First-principles data

Formula  Space group  System  Method  Remark  Conduction band minimum below the vacuum level [eV]
ClIPb  No. 156  sheet, 3 layers  rev-vdW-DF2  doubtful  4.00
HfPtS3Se  No. 6  sheet, 2 layers  HSE06+D3  doubtful  5.24
RbSrCl2Br  P4/mbm  (100) surface, 11.4 Å film  PBEsol+D3(BJ)  -  2.34
CdBr2  R-3m  sheet, 2 layers  DFT-LDA  -  3.89
InS3Si  No. 162  sheet, 1 layer  rev-vdW-DF2  -  4.66
AsLiSSe  No. 8  (010)-oriented surface, 10.6 Å film  hybrid DFT (HSE06)  -  4.08
AlCNSi  No. 156  (11-20)-oriented surface, 6.2 Å film  HSEsol  -  2.73
nickel metavanadate  No. 15  (001)-oriented surface, 5.3 Å film  r²SCAN+rVV10  -  6.39
F2O6P2Zr  -  neutral fluorine vacancy defect (Vac_F) in a sheet, 33-atom cell  DFT (r2SCAN)  doubtful  4.12
NaRhS2  No. 164  (11-20)-oriented surface, 9.0 Å film  rSCAN  -  4.47
Bi3SbGa2Te9  Cm  sheet, 2 layers  optB88-vdW  doubtful  4.79
AlAuBr3Cl  -  sheet  DFT (PBEsol)  doubtful  3.44
CdS2Zn  No. 8  (010)-oriented surface, 7.9 Å film  DFT (r2SCAN)  -  3.84
bismuth oxide  No. 60  (010)-oriented surface, 7.8 Å film  DFT-LDA  -  2.66
MgPSe3  -  sheet  rev-vdW-DF2  -  3.97
MgS3Zn2  No. 119  (100)-oriented surface, 3.8 Å film  r²SCAN+D4  -  3.04